First-principles data

Calculations on the neutral Sn self-interstitial in trigonal PtSe4Sn in P-3m1, No. 164 (24-atom host supercell, chemical potentials taken from the elemental phases) with PBE+D3(BJ) yield a defect formation energy of 1.13 eV.

Calculations on rhombohedral AlGa2InO6 in R3, No. 146 with PBEsol+D3(BJ) (remark: doubtful: it includes the strain energy of another functional's geometry) yield an energy of formation of -2.19 eV per atom.

Calculations on the zinc-blende cadmium oxide (110) surface (t_film = 10.7 Å) with LDA yield an ionization potential of 6.13 eV.

With LDA, we obtain for the monoclinic C4HfNb2Ti (010) surface in C2/m, No. 12 (t_film = 6.3 Å) a calculated band gap of 0.00 eV.

Calculations on a 2D sheet of CdCl2-type cobalt chloride in R-3m, No. 166 (layer number N = 1) with rVV10 yield a mean distance to the nearest neighbour of 2.456 Å, a height between the outermost atoms of 2.690 Å and a lattice constant a of 3.560 Å.

Calculations on the orthorhombic NiPtV (010) surface in Imm2, No. 44 (t_film = 5.5 Å) with RPBE yield a density of states within about 0.2 eV of the Fermi level of 1.682 states/eV per atom.

Calculations on cubic Bi5Si3 in Pm-3m, No. 221 with PBEsol yield an energy of formation of 0.39 eV per atom.

Calculations on hexagonal Cu2SrZn3 in P6/mmm, No. 191 with PBEsol yield a density of 6.767 g/cm³, a mean distance to the nearest neighbour of 2.638 Å, a lattice constant a of 5.371 Å, a lattice constant c of 4.036 Å, a mean distance from Cu to its 6 nearest neighbours of 2.545 Å and a mean distance from Zn to its 6 nearest neighbours of 2.592 Å.

Calculations on a 2D sheet of orthorhombic BrPPbZr in Pmn21, No. 31 (layer number N = 1) with optB88-vdW yield a density of states within about 0.2 eV of the Fermi level of 0.423 states/eV per atom.

Calculations on the rhombohedral NRu2 (11-20) surface in R-3m, No. 166 (t_film = 6.8 Å) with PBEsol yield a surface energy of 2.17 J/m².

Calculations on monoclinic Ge6Si5Sn in Pm, No. 6 with HSE06@PBE yield a calculated widest gap near the Fermi level of 0.827 eV and a calculated gap between filled and empty levels of 0.827 eV.

With PBEsol, we obtain for monoclinic Ba2Co2Mg3Zr2 in P2/m, No. 10 (remark: doubtful: it includes the strain energy of another functional's geometry) an energy of formation of 0.12 eV per atom.

Calculations on the cubic AuBe (001) surface in P213, No. 198 (t_film = 11.6 Å) with PBEsol yield a surface energy of 1.33 J/m².

With PBE, we obtain for a neutral missing Ga atom in rhombohedral AlGaMgO4 in R3m, No. 160 (28-atom simulation cell) a mean outward shift of the defect site's first shell of neighbours of 0.089 Å and a largest shift of a host atom of 0.543 Å.

With PBEsol, we obtain for a neutral Pt antisite on the Pd site in L12 Pd3Pt (32-site supercell, μ_Pd at the Pd-rich limit) a defect formation energy of 0.03 eV.

With vdW-DF-cx, we obtain for the hexagonal As2AuBa2Pt (11-20) surface in P-6m2, No. 187 (t_film = 6.6 Å) (remark: doubtful: it includes the strain energy of another functional's geometry) a surface energy of 1.00 J/m².